YCoGe$_2$ (space group Cmcm) was studied in TASK (remark: not checked against measurements), where its spin-summed Fermi surface area equals 22.6 Å⁻², its mean Fermi velocity v$_F$ equals 6.34 ×10⁵ m/s and its DOS at E$_F$ equals 0.398 states/(eV atom).